{"formula": "WTi3O8", "sg": "Immm", "case": "neutral O vacancy (site 1 of 3), 36-atom cell", "xc": "DFT-HSE06", "density of electronic states g(E) within roughly 0.4 eV on either side of the Fermi level [states/eV per atom]": 0.158, "spin polarization near the Fermi level [%]": 76.85, "total spin magnetic moment of the cell [Bohr magnetons]": 6, "highest spin magnetic moment among all atomic sites [Bohr magnetons]": 0.824}
{"formula": "Pd4AuZn5", "sg": "P4/mmm", "case": "neutral Zn-on-Au antisite, 40-atom cell", "xc": "N12", "density of electronic states g(E) within roughly 0.4 eV on either side of the Fermi level [states/eV per atom]": 0.268}
{"formula": "orthorhombic Ir13AuRh2", "sg": "#51", "case": "middle dopant–dopant configuration", "xc": "HSEsol", "density of electronic states g(E) within roughly 0.4 eV on either side of the Fermi level [states/eV per atom]": 0.670}
{"formula": "tetragonal TiCuAl4", "sg": "#139", "case": "neutral Al on the Cu site, 24-site supercell", "xc": "TASK", "density of electronic states g(E) within roughly 0.4 eV on either side of the Fermi level [states/eV per atom]": 0.600}
{"formula": "orthorhombic Ti2Si3", "sg": "#69", "xc": "DFT (LDA)", "density of electronic states g(E) within roughly 0.4 eV on either side of the Fermi level [states/eV per atom]": 0.362}
{"formula": "monoclinic TaW2MoS8", "sg": "#8", "xc": "mBEEF", "density of electronic states g(E) within roughly 0.4 eV on either side of the Fermi level [states/eV per atom]": 0.248}
{"formula": "tetragonal BaCa6Mg2", "sg": "#123", "xc": "HSEsol", "density of electronic states g(E) within roughly 0.4 eV on either side of the Fermi level [states/eV per atom]": 0.929}
{"formula": "orthorhombic La3PdCu3", "sg": "#44", "xc": "DFT-PBEsol", "density of electronic states g(E) within roughly 0.4 eV on either side of the Fermi level [states/eV per atom]": 0.848}
{"formula": "orthorhombic MgMnSn4", "sg": "#69", "xc": "DFT-HSE06", "density of electronic states g(E) within roughly 0.4 eV on either side of the Fermi level [states/eV per atom]": 0.418, "highest spin magnetic moment among all atomic sites [Bohr magnetons]": 4.108}
{"formula": "trigonal Ta5Mo4", "sg": "#164", "case": "substitutional W on the Mo site (next to 8 Ta), substituted fraction x = 1/16", "xc": "r2SCAN+SOC", "density of electronic states g(E) within roughly 0.4 eV on either side of the Fermi level [states/eV per atom]": 0.793}
{"formula": "rhombohedral Sc3Pd4Ag", "sg": "#166", "case": "substitutional La on the Sc site (8-fold site), substituted fraction x = 1/12", "xc": "MS1", "density of electronic states g(E) within roughly 0.4 eV on either side of the Fermi level [states/eV per atom]": 0.547}
{"formula": "cubic Nb6RhAu", "sg": "#200", "case": "substitutional vanadium on the Nb site, substituted fraction x = 1/24", "xc": "DFT-PBEsol", "density of electronic states g(E) within roughly 0.4 eV on either side of the Fermi level [states/eV per atom]": 1.023}